Task: estimate the the RPA on parting layers (on PBEsol's orbitals, with r²SCAN+rVV10's spacing and relaxation) result for Mo$_{2}$Re$_{3}$O$_{2}$N$_{8}$H$_{5}$ (Cm, no. 8).
Answer: RPA interlayer binding energy 100.9 meV/Å^2

Q: What does the RPA on parting layers (on PBEsol's orbitals, with r²SCAN+rVV10's spacing and relaxation) give for LiCl·H$_{2}$O (Pmma, no. 51)?
A: The RPA interlayer binding energy is 50.0 meV/Å^2.